{"compound": "HfNbMn2", "space_group": "P4/mmm", "method": "DFT-r2SCAN", "volume [Å³ per atom]": 14.8}
{"compound": "Ca2Mg2TaNbN6", "space_group": "P1", "system": "2 + 2 superlattice", "method": "DFT-PBEsol", "hole mass (harmonic mean over directions) [m_e]": 0.570}
{"compound": "Pb2Bi2S5", "system": "sheet, two layers, turned 180°, S over a deeper S", "method": "rev-vdW-DF2", "ionization energy [eV]": 6.23}
{"compound": "Cs2MnCdBr6", "space_group": "P-3m1", "system": "1 + 1 superlattice", "method": "DFT-r2SCAN", "electron effective mass [electron masses]": 0.53}